DFT results

According to r²SCAN, LaNbB4 in P6/mmm has a plasma frequency of 4.29 eV, a rms Fermi velocity of 7.07 ×10⁵ m/s, a resistivity times mean free path of 20.0 ×10⁻¹⁶ Ω m², a lowest plasma frequency of 3.30 eV, a highest plasma frequency of 4.71 eV and a resistivity times mean free path along best axis of 17.0 ×10⁻¹⁶ Ω m².

According to HSE, K4Nb2S11 in Pca21 has a calculated least direct gap of 2.28 eV and a calculated band gap with spin-orbit coupling of 2.27 eV.